crystal; symmetry; functional; mean electron mass [electron masses]
La2Si2O7; C2/m; vdW-DF3-opt2; 0.66